| compound | symmetry | system | method | ΔV/V [%] |
|---|---|---|---|---|
| trigonal GeSb₄Se₇ | P3̄m1, No. 164 | P = 4 GPa | r²SCAN+rVV10 | -7.578 |
| Al5P2As3 | I-4m2 | at 1 GPa | HSE06 | -1.183 |
| In5AsSb4 | R-3m | at 6 GPa | r²SCAN | -8.077 |
| tetragonal CaCrRh₂ | P4/mmm, No. 123 | P = 3 GPa | PBEsol | -2.203 |
| rhombohedral bismuth telluride | R3̄m, No. 166 | P = 1 GPa | r²SCAN | -2.180 |
| trigonal Nb₃Co₈Pt | P3m1, No. 156 | P = 12 GPa | r²SCAN | -5.030 |
| hexagonal Zr₆MnSn₂ | P6̄2m, No. 189 | P = 6 GPa | r²SCAN | -4.776 |
| rhombohedral Ca₄Ag₃Ge | R3̄m, No. 166 | P = 3 GPa | r²SCAN | -5.874 |
| CoZn6Pd | P4/mmm | at 15 GPa | r²SCAN | -8.524 |
| Li2MoTe4 | I-42m | at 4 GPa | r²SCAN+rVV10 | -16.71 |
| Rh2Pt3Cu2 | R3m | at 8 GPa | r²SCAN | -3.064 |
| trigonal TaNb₂MoCo₈ | P3m1, No. 156 | P = 5 GPa | PBEsol | -1.801 |